At the r²SCAN level, HfTiB4 (P6/mmm) shows a shear modulus of 259 GPa and a Young's modulus of 582 GPa.
At the r²SCAN+rVV10 level, rock salt PbTe (Fm-3m, No. 225) (ISPIN = 1) shows a shear modulus of 27.5 GPa and a Young's modulus of 68.4 GPa. Measurements on PbTe (Fm-3m) find a shear modulus of 21.1 GPa (300 K, from measured sound speeds, ultrasonic pulse-echo). Measurements on PbTe (rock salt, Fm-3m) find a Young's modulus of 54.1 GPa (ultrasonic sound velocity).
At the r²SCAN level, Cs4K3GaAs2 (C2/m, No. 12) shows a shear modulus of 2 GPa and a Young's modulus of 5 GPa.
According to r²SCAN, pyrite-type CdS2 has a shear modulus of 26 GPa and a Young's modulus of 70 GPa.
According to GGA-PBEsol, YThH4 (I41/amd) has a shear modulus of 37 GPa and a Young's modulus of 98 GPa.
According to r²SCAN, As2TeS2 (Pnn2, No. 34) has a shear modulus of 9 GPa and a Young's modulus of 21 GPa.
At the LDA level, SrGaSn (P-6m2, No. 187) shows a shear modulus of 30 GPa and a Young's modulus of 74 GPa.
At the r²SCAN+D4 level, As2Te2S (R-3m, No. 166) shows a shear modulus of 22 GPa and a Young's modulus of 54 GPa.
At the r²SCAN+rVV10 level, In4Al2S9 (P63cm, No. 185) shows a shear modulus of 24 GPa and a Young's modulus of 62 GPa.
According to r²SCAN+U, ZnMo2F8 (P-1, No. 2) has a shear modulus of 21 GPa and a Young's modulus of 53 GPa.
According to r²SCAN+rVV10, BaDyAgTe3 (Cmcm, No. 63) has a shear modulus of 21 GPa and a Young's modulus of 54 GPa.
According to r²SCAN, Cu2HgGeTeS3 (Cm) has a shear modulus of 26 GPa and a Young's modulus of 69 GPa.